DFT results

- Chevrel-phase Mo3Te4, (2-1-13)-oriented surface: DFT (r2SCAN) work function 5.20 eV
- Mo3As [Pm-3n], (110) surface: DFT (r2SCAN) work function 4.35 eV
- Sn9Pd6Zr5 [Pnna, orthorhombic], (001)-oriented surface: DFT (r2SCAN) work function 4.87 eV
- Ir2HfMg [Fm-3m, cubic], (110)-oriented surface: DFT (r2SCAN) work function 4.44 eV
- Cu2MgCaP2 [P-3m1, trigonal], (0001)-oriented surface: r2SCAN+rVV10 work function 2.30 eV
- Cu3NaO4 [Pm-3n, cubic], (211)-oriented surface: r2SCAN+U+rVV10 work function 5.60 eV
- NiHfGe [Pnma, orthorhombic], (013)-oriented surface, without spin polarization: DFT (r2SCAN) work function 4.27 eV
- TaHfMg2Sc4As8 [Cmmm, orthorhombic], (101)-oriented surface: DFT (r2SCAN) work function 4.10 eV
- antifluorite Rh2As, (111)-oriented surface: r2SCAN+rVV10 work function 4.77 eV
- W7HfN12 [P-31m, trigonal], (10-12)-oriented surface: DFT (r2SCAN) work function 4.85 eV
- Al2Ga2Ni3 [I4/mmm, tetragonal], (107)-oriented surface, without spin polarization: DFT (r2SCAN) work function 4.63 eV
- Co3SiN4 [Pmn21], (010) surface: DFT (r2SCAN) work function 5.11 eV